r²SCAN predicts that TiIr5Al4 in P4/mmm has a reflectance at a wavelength of 450 nm of 45 %, a reflectance at a wavelength of 550 nm of 43 %, a reflectance at a wavelength of 633 nm of 46 % and a reflectance at a wavelength of 650 nm of 47 %.
r2SCAN+rVV10 predicts that GaI in No. 139 has an energy above hull (E_hull) of 125 meV atom⁻¹, a cohesion energy of 2.49 eV/atom, a volumetric mass density of 4.74 g/cm^3 and a heat of formation with spin-orbit effects included of -0.237 eV/atom.
r²SCAN gives Zr₂Rh₅AlB₂ in No. 127 an optical dielectric constant (real part, 633 nm) of 3.3 and an absorptive part ε2 of the complex permittivity for 633 nm light of 21.
r2SCAN+U predicts that CoIn(BO₃)₂ in No. 148 has a principal component of the electric field gradient at the cobalt site of 0.066 ×10²¹ V/m², an EFG asymmetry parameter η at the Co site of 0.05, a modulus of the cobalt nuclear quadrupole coupling e²Qq/h of 0.667 MHz, a highest zero-field quadrupole resonance frequency of the Co nuclei of 0.143 MHz, a principal component of the electric field gradient at the indium site of -4.92 ×10²¹ V/m² and an EFG asymmetry parameter η at the In site of 0.00.